We ran a calculation of effective masses (r2SCAN on HSE06's structure, without spin-orbit coupling) on Zn2PN3 (Cmc21) and found that its density-of-states mass of the electrons is 0.34 mₑ, its density-of-states mass of the holes is 1.64 mₑ, its mean hole mass is 0.91 mₑ, its electrons' least distance to the next band, among the states near their edge is 1.90 eV, its electron mass in the lightest direction is 0.32 mₑ and its electron mass in the heaviest direction is 0.37 mₑ.